Computed values

DFT (PBEsol) gives titanium-doped HfO$_{2}$ in the polar Pca2_1 phase, Ti on 12.5% of cation sites ((111) film at 0% biaxial strain, one quasi-random Hf28Ti4O64 cell, single domain, axis 1 the long one and 3 along the polarization as counted from fluorite) (remark: not checked against measurements) an out-of-plane d$_{33}$,f of a substrate-clamped film of -2.75 pm/V.
PBE0-D3(BJ)//ωB97X-D3(BJ) predicts that the gas-phase EI fragmentation pathway W(C$_{2}$H$_{4}$)(CO)$_{5}$ + e⁻ → [W(C$_{2}$H$_{4}$)(CO)$_{4}$]⁺ + CO + 2e⁻ (remark: not checked against measurements) has a thermochemical reaction threshold ΔE(0 K) of 9.52 eV.
r2SCAN+rVV10 predicts that HfO$_{2}$ with the monoclinic P21/c structure and dual cation substitution by La (6.25%) and Mo (3.12%) (stress-free, one quasi-random Hf29La2MoO64 cell) has an ECN of O of 3.3 and a mean bond length around O of 2.126 Å.
LAK on r2SCAN geometries gives an In atom (bonded to 6 O; 3.46 Å from the defect) at interstitial H (charge +1; as a hydroxyl; nearest metals Ga at 2.4 Å, Ga at 2.5 Å, In at 2.7 Å, Ga at 2.8 Å and In at 3.5 Å) in underdense amorphous InGaZnO$_{4}$ of density 5.53 g/cm³ (remark: such values missed their lab check, which had only other elements; a learned potential made the glass; the sign means little, as η is near 1) a ¹¹⁵In NMR quadrupolar coupling parameter C_Q of -141 MHz.
rev-vdW-DF2 predicts that 4L-MoSe$_{2}$ with an AbA–BcB–CaC–AbA stacking sequence (sites lettered from the bottom, anions in capitals, in an applied vertical field D/ε0, positive upward, atoms held fixed, steps are vacuum above minus below, without the applied field's own drop) (remark: not checked against measurements) has a Δφ (D/ε$_{0}$ = -2 V/nm) of -4728.2 mV, a Δφ (D/ε$_{0}$ = -1 V/nm) of -2446.2 mV, a Δφ (D/ε$_{0}$ = -0.4 V/nm) of -1077.5 mV, a Δφ (D/ε$_{0}$ = 0 V/nm) of -164.8 mV, a Δφ (D/ε$_{0}$ = 0.4 V/nm) of 747.9 mV and a Δφ (D/ε$_{0}$ = 1 V/nm) of 2116.4 mV.
r2SCAN meta-GGA predicts that Pd on Al's site at the superlattice intrinsic stacking fault on (111) in Al3Sc [Pm-3m] (with a shift of 1/3[-1-12]) has a QTAIM charge of Pd in the site adjacent to the fault plane of -1.93 e, a distance between palladium and its closest atom, for Pd on the site nearest the fault plane of 2.699 Å, a Bader charge on Pd in the bulk-like region far from the fault of -1.86 e, a d$_{NN}$(Pd) far from the fault of 2.8 Å and a relaxation volume far from the fault of -1.5 Å^3.
r2SCAN on r2SCAN+rVV10 geometries predicts that a Ga atom (bonded to 3 Br) of gaseous gallium tribromide (GaBr3) (isolated molecule) has an initial-state Bader charge of Ga (no core hole) of 1.33 e and a Ga Bader charge (core-hole state, incl. hole charge) of 1.50 e.
rev-vdW-DF2 gives the step H$_{2}$O* + Cl* → HCl* + OH* on NiSi$_{2}$(111) with Si termination (remark: not checked against measurements) a ΔE of reaction with adsorbates at infinite separation of 0.23 eV.
a collision-limit estimate on ωB97M(2)//PBE0-D3(BJ) predicts that the gas-phase reaction SbMe2(NHtBu) → SbMe2 + NHtBu (remark: not checked against measurements) has an upper bound on log10(k∞/s⁻¹) at 200 °C of -9.0, an upper bound on log10(k∞/s⁻¹) at 300 °C of -4.0 and an upper bound on log10(k∞/s⁻¹) at 400 °C of -0.5.
r2SCAN on HSE06 geometries predicts that the ($\mathrm{C_{O}}$–$\mathrm{F_{O}}$) defect complex in beta-gallia (charge 0, spin 1/2, on the O site with 3 Ga at a mean 1.91 Å and the O site with 3 Ga at a mean 1.87 Å, about C1 symmetry, nucleus: Ga with 1 C at 1.88 Å and 3 O at 1.92 to 1.99 Å, 1.88 Å from the atom with the most spin) (remark: this charge is never the stable one) has a ⁶⁹Ga quadrupole coupling constant of -71.3 MHz and a Voronoi atomic spin population ρ of 0.006 electrons.
r2SCAN on r2SCAN+rVV10 geometries gives a C atom (in C3H12HfN3; bonded to 2 H, N and C) of the adsorbed product of the step N-Hf(NH2)(NEtMe)2* + NH3 → N-Hf(NH2)2(NEtMe)* + HNEtMe (earlier: Hf(NEtMe)4 binds at N-H and loses NEtMe as HNEtMe, then NH3 replaces the grafted group's NEtMe with NH2, releasing HNEtMe) on β-Si$_{3}$N$_{4}$ (0001) with surface densities of 6.0 nm⁻² for NH$_{2}$ and 6.0 nm⁻² for NH (coverage 0.67 per nm²) (remark: the product may have lower forms) an initial-state Bader charge of C (no core hole) of 0.41 e, a C Bader charge (core-hole state, incl. hole charge) of -0.74 e and a ΔN$_{Bader}$ of the adsorbate (core-hole state minus ground state, overestimates charge transfer) of 0.12.
DFT (PBEsol) predicts that the band of the bend of OH bonded to two Hf (the 2nd highest in wavenumber of 3 such; one mode per cell) at the reacting site after the step OH* + EtSH → SEt* + H2O on hydroxylated (-111) face of monoclinic-phase HfO$_{2}$ with singly coordinated OH at 2.3 nm⁻² and bridging OH at 2.3 nm⁻² (1.3 nm² cell) (remark: such values missed their lab check in r2SCAN+rVV10; the product may have lower forms) has a wave number (harmonic) of 945 cm⁻¹.